{"formula": "WF6* on m-ZrO2(001) fluorinated with 7.5 bridging F per nm²", "case": "coverage 0.93 per nm², intact", "xc": "RPBE-D3//r²SCAN+rVV10", "remark": "not checked against measurements", "adsorption energy (negative if bound) [eV]": -0.21}
{"formula": "Ru(tmm)(CO)3 adsorbed on Ru(0001) precovered with 7.5 CO per nm²", "case": "1.59 nm² cell, tmm: trimethylenemethane", "xc": "RPBE//rev-vdW-DF2", "remark": "the same calculation in rev-vdW-DF2 missed its lab check on clean surfaces", "adsorption energy (negative if bound) [eV]": 1.39}
{"formula": "atomic I adsorbed on Al-terminated Al3Ti(110) precovered with 10.7 C per nm²", "case": "1.4 nm² cell", "xc": "optB88-vdW//rev-vdW-DF2", "remark": "the same calculation in rev-vdW-DF2 missed its lab check on clean surfaces; the surface itself rearranges; the layer rearranges into a lower form than its reference; the layer has a lower arrangement that the search missed; may include a further rebuilding of the surface", "adsorption energy (negative if bound) [eV]": -3.69}
{"formula": "SiH3N(CH3)2* on CsCl-structured RuSi(110), Ru/Si-terminated, precovered with 12.3 O nm⁻²", "case": "0.97 nm² cell", "xc": "r²SCAN+rVV10//rev-vdW-DF2", "remark": "the same calculation in rev-vdW-DF2 missed its lab check on clean surfaces; the surface itself rearranges; the layer rearranges into a lower form than its reference; an adsorbed state may be short-lived; it may split as it lands; the search may have missed a lower arrangement of the layer; may include a further rebuilding of the surface", "adsorption energy (negative if bound) [eV]": -0.47}